DFT results

[HSE06] Zr3NbC2N2 in P-6m2: mean density of states in a window of roughly ±0.4 eV centred on EF = 0.265 states/eV per atom
[rVV10] La4As2SbBi in P2/m, neutral H interstitial, 32-atom cell (remark: doubtful: the average over energy may be far from the value at the Fermi level itself, and can even change the other way): mean density of states in a window of roughly ±0.4 eV centred on EF = 0.376 states/eV per atom
[optB88-vdW] BaGa3Al4 in P4/mmm (remark: doubtful): mean density of states in a window of roughly ±0.4 eV centred on EF = 0.261 states/eV per atom
[mBEEF] Ba3InSb2O9 in P-3m1, neutral O vacancy (next to 1 In and 1 Sb), 45-atom cell: mean density of states in a window of roughly ±0.4 eV centred on EF = 0.061 states/eV per atom
[r2SCAN] Au2CuSnTe4 in I-42m, neutral H interstitial defect, periodic cell with 32 atoms: mean density of states in a window of roughly ±0.4 eV centred on EF = 0.321 states/eV per atom
[r2SCAN+SOC] Nb2Ru2Au in P4/mbm, neutral Nb-on-Au antisite, 30-atom cell: mean density of states in a window of roughly ±0.4 eV centred on EF = 0.685 states/eV per atom
[HISS] LaNi2Al3 in P6/mmm, substitutional Y impurity at the La site, 1/9 substitution: mean density of states in a window of roughly ±0.4 eV centred on EF = 0.452 states/eV per atom
[TM] Nb3B4 in C2/m, Cd substituting for Nb (7-fold site), 1 in 15: mean density of states in a window of roughly ±0.4 eV centred on EF = 0.263 states/eV per atom
[r2SCAN+SOC] Mo3Se3I in R-3, neutral Mo vacancy, 28-atom cell (remark: doubtful: the average over energy may be far from the value at the Fermi level itself, and can even change the other way): mean density of states in a window of roughly ±0.4 eV centred on EF = 0.407 states/eV per atom
[r2SCAN] Zr2Ti5NiSi8 in Pm, neutral O interstitial defect, periodic cell with 32 atoms: mean density of states in a window of roughly ±0.4 eV centred on EF = 0.445 states/eV per atom
[r2SCAN+rVV10] MnPd12Au3 in P4/mmm: mean density of states in a window of roughly ±0.4 eV centred on EF = 1.030 states/eV per atom, largest on-site spin moment = 4.269 μB
[r2SCAN] YVOSe2 in C2/m, substitutional Ba impurity at the Y site, 1/6 substitution: mean density of states in a window of roughly ±0.4 eV centred on EF = 0.354 states/eV per atom, spin polarization near the Fermi level = 85.26 %, net magnetic moment of the simulation cell (spin only) = 11.56 μB, largest on-site spin moment = 1.934 μB
[HSE06] ZrRuSi in Cc: mean density of states in a window of roughly ±0.4 eV centred on EF = 0.290 states/eV per atom
[r2SCAN+D3(BJ)-ATM] Pt3In2 in P6_3/mmc, substitutional Si impurity at the In site (site 3 of 3), 1/16 substitution: mean density of states in a window of roughly ±0.4 eV centred on EF = 0.214 states/eV per atom
[r2SCAN] ScPdP in P31m (remark: doubtful: the average over energy may be far from the value at the Fermi level itself, and can even change the other way): mean density of states in a window of roughly ±0.4 eV centred on EF = 0.204 states/eV per atom
[HSE06] Zr2InS4 in P2/m, neutral S vacancy (site 1 of 2), 28-atom cell: mean density of states in a window of roughly ±0.4 eV centred on EF = 0.307 states/eV per atom
[PBEsol] Sc2Fe3Si in P6_3/mmc, substitutional As impurity at the Si site, 1/6 substitution: mean density of states in a window of roughly ±0.4 eV centred on EF = 0.768 states/eV per atom, spin polarization near the Fermi level = -6.18 %, net magnetic moment of the simulation cell (spin only) = 21.86 μB, largest on-site spin moment = 1.468 μB
[HISS] Pt3Al in P4/mbm, substitutional Rh impurity at the Pt site (site 3 of 3), 1/24 substitution: mean density of states in a window of roughly ±0.4 eV centred on EF = 0.384 states/eV per atom
[N12] Mg2LaPt in Cmcm, substitutional In impurity at the Mg site, 1/12 substitution: mean density of states in a window of roughly ±0.4 eV centred on EF = 0.566 states/eV per atom
[r2SCAN] Ta2Ru3Co3 in P4mm, neutral Co vacancy (next to 6 Co, 2 Ru and 4 Ta), 32-atom cell: mean density of states in a window of roughly ±0.4 eV centred on EF = 1.054 states/eV per atom
[HSE06] NpAl4 in Imma (remark: not the ground state): mean density of states in a window of roughly ±0.4 eV centred on EF = 0.294 states/eV per atom, spin polarization near the Fermi level = -0.48 %, largest on-site spin moment = 3.585 μB
[HSE06] Sc4PtAu3 in Pmmm, neutral Au-on-Sc antisite defect (next to 6 Au, 2 Pt and 6 Sc), periodic cell with 32 atoms: mean density of states in a window of roughly ±0.4 eV centred on EF = 0.474 states/eV per atom
[SOGGA] Zr4RhCu3 in R-3m, substitutional Au impurity at the Rh site, 1/4 substitution: mean density of states in a window of roughly ±0.4 eV centred on EF = 0.934 states/eV per atom
[HSE06] Sc3AsTe in P2_1/m: mean density of states in a window of roughly ±0.4 eV centred on EF = 0.539 states/eV per atom
[r2SCAN+D3(BJ)] Ti6IrGe2 in P-62m, neutral O interstitial defect, periodic cell with 27 atoms: mean density of states in a window of roughly ±0.4 eV centred on EF = 0.831 states/eV per atom
[r2SCAN+D3(BJ)] Ag12In6Sn in R-3: mean density of states in a window of roughly ±0.4 eV centred on EF = 0.310 states/eV per atom
[PBEsol] Ta2Au in P4/nmm: mean density of states in a window of roughly ±0.4 eV centred on EF = 0.702 states/eV per atom
[WC] Pt4Au4MgAg7 in R3m (remark: doubtful): mean density of states in a window of roughly ±0.4 eV centred on EF = 0.399 states/eV per atom
[HSE06] ordered Sn0.5Si2.5Ge2C in P1, neutral Sn-on-Ge antisite defect (site 2 of 4), periodic cell with 24 atoms (remark: doubtful: the cells may differ in a second way, such as a distortion that only some of them made, so their differences needn't come from the stated change): mean density of states in a window of roughly ±0.4 eV centred on EF = 0.161 states/eV per atom
[r2SCAN+rVV10+SOC] SrPt3Si2 in P6/mmm: mean density of states in a window of roughly ±0.4 eV centred on EF = 0.462 states/eV per atom
[r2SCAN] Y8As4P3S in R-3m, substitutional C impurity at the P site, 1/6 substitution: mean density of states in a window of roughly ±0.4 eV centred on EF = 0.116 states/eV per atom
[r2SCAN+SOC] ZrTa2C3 in C2/c, neutral Ta-site vacancy (site 1 of 2), periodic cell with 36 atoms: mean density of states in a window of roughly ±0.4 eV centred on EF = 0.235 states/eV per atom